DFT results

Q: What does r2SCAN give for tetragonal La1 Lu1 O8 V2 [I-4m2] (remark: doubtful: it includes the strain energy of another functional's geometry)?
A: The mixing energy relative to LuVO4 and LaVO4 in the I41/amd structure is 27.79 meV/atom.

Q: What does PBEsol give for rock-salt strontium selenide (ε_[001] = +0.75%, uniaxial)?
A: The m_h* (harmonic average over directions) is 0.405 m0, the Hill shear modulus is 28.91 GPa, the E_Hill is 71.27 GPa, the total energy per atom referenced to zero strain is 0.488 meV/atom and the applied uniaxial stress (σ > 0 for tension) is 0.738 GPa.

Q: What does AM05 give for trigonal C1 Nb1 Ti1 [P3m1]?
A: The D(E) averaged from about 0.2 eV below to about 0.2 eV above E_F is 0.965 states/eV per atom and the average Fermi velocity is 2.641 10⁵ m/s.

Task: estimate the PBEsol result for NaLiNb2O6 [R3].
Answer: bulk modulus K 84 GPa